First-principles data

[r2SCAN+rVV10] hexagonal HfScB4 (P6/mmm), superlattice with 2/2 periodicity: V/N = 10 Å³ per atom
[EAM (force field)] Fe7Pt (Im-3m): V/N = 12 Å³ per atom